Within ωB97M-V/SMD//B3LYP-D4, the third transition state in the aqueous cleavage of the Si-H bond of SiH2(NH2)-H (a cluster model of hydrogen-rich nitride or polysilazane) by OH⁻ (3 further explicit waters, etchant at 1 mol/L, associative path; at this point: Si-O forms) is found to have a Wiberg bond index of the Si–H bond to the leaving group of 0.84, an IAO-derived charge of the silicon center of 1.00 e, a net atomic charge of the leaving H from IAO population analysis of -0.24 e and a Wiberg index for the partially formed Si-O bond of 0.14.